Computed values

1. a-InGaZnO4 cooled at a rate of 270 × 10¹² K/s, O atom (bonded to 1 In, 1 Ga and 1 Zn; to 1 In, 2 Ga and 1 Zn without the defect; 3.89 Å from the defect) at interstitial H (charge -1; as a hydroxyl; nearest metals Zn at 2.6 Å, In at 2.6 Å, In at 2.7 Å, Ga at 3.0 Å and In at 3.4 Å): r²SCAN (remark: such values missed their lab check; a learned potential made the glass; metals trap two of the electrons, and in HSE06 such forms are almost never as stable as charge +1; the sign means little, as η is near 1) quadrupole coupling C_Q of ¹⁷O -3.99 MHz, field-gradient asymmetry η 0.94